Calculated properties

1. gaseous PtF5: PBE0-D3(BJ) dipole moment 1.60 D, HOMO energy -10.71 eV, calculated HOMO-LUMO gap 3.07 eV, zero-point energy 29.4 kJ/mol, standard entropy at 298 K 359 J/(mol K)
2. bare (110)-oriented molybdenum surface, N atom (bonded to H, N and C, and to Mo of the surface) of intact adsorbed 1,2,4-triazole, coverage 0.89 per nm²: PBEsol ΔSCF on r2SCAN+rVV10 geometries (remark: not checked against measurements) core-level N 1s binding-energy shift (relative to N bonded to H, C and N in gaseous triazole, after adding the adsorbate-free surface's work function) -2.38 eV
3. a-InGaZnO4, O atom (bonded to 2 In, 1 Ga and 1 Zn; 3.08 Å from the defect) at an O vacancy (charge +2; the missing O was bonded to 2 In and 2 Zn; nearest metals Zn at 2.2 Å, In at 2.4 Å, In at 2.4 Å, Ga at 3.0 Å and Zn at 3.5 Å): r²SCAN (remark: not checked against measurements; a learned potential made the glass; includes a lasting rearrangement of the glass; without the cell's charged background, about 0.2 eV higher per unit of positive charge; with the core hole its sign may differ) initial-state O 1s binding-energy shift (relative to its element's mean in the defect-free film) 0.35 eV, initial-state O 1s binding-energy shift (relative to the same atom without the defect) 0.11 eV
4. HfRhGe [P-62m], r2SCAN structure: PBEsol + Boltzmann transport with a constant mean free path (remark: the same calculation in r2SCAN missed its lab check) apparent carrier density from the size of the mean Hall coefficient at 295 K 2.69 ×10²² cm⁻³, Hall mobility at 295 K per nm of mean free path 1.29 cm²/(V s)